DFT results

## W(110) (clean surface), surface W atom (bonded to 10 W, and to C and S of the adsorbate; 0.1 Å above the adsorbate-free surface's top heavy atom) beside reacted thiophene (split into C4H4 (on W) and S (on W)), coverage 0.88 per nm²
r2SCAN ΔSCF on r2SCAN+rVV10 geometries results
remark: its lab check passed, but had no case like this; other products may be lower
W 4f7/2 core-level binding energy relative to E_F (calibrated against one experimental peak): 31.33 eV
ΔE_B(W 4f7/2) relative to the substrate line: -0.06 eV
W 4f7/2 CLS in the initial-state approximation, relative to the substrate peak: 0.05 eV
final-state contribution to the W 4f7/2 core-level shift relative to the substrate peak: -0.11 eV